{"compound": "monoclinic HfAuSi", "space_group": "C2/m, #12", "method": "DFT (r2SCAN)", "unscreened free-electron (Drude) plasma energy [eV]": 3.65, "unscreened plasma energy (minimum over polarisation directions) [eV]": 3.14, "lowest volume plasmon energy Ep [eV]": 16.52, "solar absorptance αs (opaque) [%]": 47, "luminous transmittance of a 10 nm thick film [%]": 21, "width of the hyperbolic region [eV]": 0.00}
{"compound": "SrIrPdGe2", "space_group": "P4/nmm", "method": "DFT (r2SCAN)", "unscreened free-electron (Drude) plasma energy [eV]": 4.27, "unscreened plasma energy (minimum over polarisation directions) [eV]": 2.98, "lowest volume plasmon energy Ep [eV]": 14.84, "plasmonic quality factor −ε1/ε2 at 633 nm": 1.0, "solar absorptance αs (opaque) [%]": 35, "luminous transmittance of a 10 nm thick film [%]": 41}
{"compound": "rhombohedral Zr8C3ON4", "space_group": "R-3m, #166", "method": "DFT (r2SCAN)", "unscreened free-electron (Drude) plasma energy [eV]": 5.32, "unscreened plasma energy (minimum over polarisation directions) [eV]": 5.06, "lowest volume plasmon energy Ep [eV]": 2.58, "energy width of the transparent range above the plasmon [eV]": 0.00, "plasmonic quality factor −ε1/ε2 at 633 nm": 1.7, "solar absorptance αs (opaque) [%]": 33}
{"compound": "La5Rh2Pt2", "space_group": "Cmce", "method": "DFT (r2SCAN)", "unscreened free-electron (Drude) plasma energy [eV]": 2.22, "unscreened plasma energy (minimum over polarisation directions) [eV]": 1.74, "lowest volume plasmon energy Ep [eV]": 11.14, "plasmonic quality factor −ε1/ε2 at 633 nm": 0.16, "solar absorptance αs (opaque) [%]": 41, "luminous transmittance of a 10 nm thick film [%]": 27}
{"compound": "orthorhombic Au3Si", "space_group": "Pmmn, #59", "method": "DFT (r2SCAN)", "unscreened free-electron (Drude) plasma energy [eV]": 5.56, "unscreened plasma energy (minimum over polarisation directions) [eV]": 4.89, "lowest volume plasmon energy Ep [eV]": 14.25, "plasmonic quality factor −ε1/ε2 at 633 nm": 0.79, "solar absorptance αs (opaque) [%]": 30, "luminous transmittance of a 10 nm thick film [%]": 22}
{"compound": "tetragonal LaRhPdSnAs", "space_group": "P4/nmm, #129", "method": "DFT (r2SCAN)", "unscreened free-electron (Drude) plasma energy [eV]": 4.37, "unscreened plasma energy (minimum over polarisation directions) [eV]": 3.25, "lowest volume plasmon energy Ep [eV]": 13.32, "plasmonic quality factor −ε1/ε2 at 633 nm": 0.18, "solar absorptance αs (opaque) [%]": 45, "luminous transmittance of a 10 nm thick film [%]": 38}
{"compound": "orthorhombic Y3Rh4Ge4", "space_group": "Immm, #71", "method": "DFT (r2SCAN)", "unscreened free-electron (Drude) plasma energy [eV]": 3.21, "unscreened plasma energy (minimum over polarisation directions) [eV]": 2.36, "lowest volume plasmon energy Ep [eV]": 15.60, "plasmonic quality factor −ε1/ε2 at 633 nm": 0.30, "solar absorptance αs (opaque) [%]": 43, "luminous transmittance of a 10 nm thick film [%]": 35}
{"compound": "rhombohedral Pt2AgSi4", "space_group": "R-3m, #166", "method": "DFT (r2SCAN)", "unscreened free-electron (Drude) plasma energy [eV]": 5.33, "unscreened plasma energy (minimum over polarisation directions) [eV]": 3.09, "lowest volume plasmon energy Ep [eV]": 18.17, "plasmonic quality factor −ε1/ε2 at 633 nm": 0.28, "solar absorptance αs (opaque) [%]": 42, "luminous transmittance of a 10 nm thick film [%]": 35}
{"compound": "Sr2Ru2Ge2N", "space_group": "C2/m", "method": "DFT (r2SCAN)", "unscreened free-electron (Drude) plasma energy [eV]": 3.32, "unscreened plasma energy (minimum over polarisation directions) [eV]": 1.93, "lowest volume plasmon energy Ep [eV]": 13.92, "solar absorptance αs (opaque) [%]": 51, "luminous transmittance of a 10 nm thick film [%]": 33, "width of the hyperbolic region [eV]": 0.00}
{"compound": "orthorhombic La2Ag4In5", "space_group": "Immm, #71", "method": "DFT (r2SCAN)", "unscreened free-electron (Drude) plasma energy [eV]": 3.78, "unscreened plasma energy (minimum over polarisation directions) [eV]": 3.18, "lowest volume plasmon energy Ep [eV]": 11.15, "plasmonic quality factor −ε1/ε2 at 633 nm": 0.35, "solar absorptance αs (opaque) [%]": 37, "luminous transmittance of a 10 nm thick film [%]": 23}
{"compound": "monoclinic Pt3Au7", "space_group": "C2/m, #12", "method": "DFT (r2SCAN)", "unscreened free-electron (Drude) plasma energy [eV]": 5.95, "unscreened plasma energy (minimum over polarisation directions) [eV]": 5.70, "lowest volume plasmon energy Ep [eV]": 23.88, "plasmonic quality factor −ε1/ε2 at 633 nm": 0.51, "solar absorptance αs (opaque) [%]": 33, "luminous transmittance of a 10 nm thick film [%]": 27}
{"compound": "tetragonal Pd4Au3Ga", "space_group": "I4/mmm, #139", "method": "DFT (r2SCAN)", "unscreened free-electron (Drude) plasma energy [eV]": 4.19, "unscreened plasma energy (minimum over polarisation directions) [eV]": 4.09, "plasmonic quality factor −ε1/ε2 at 633 nm": 0.47, "solar absorptance αs (opaque) [%]": 34, "luminous transmittance of a 10 nm thick film [%]": 26, "width of the hyperbolic region [eV]": 0.00}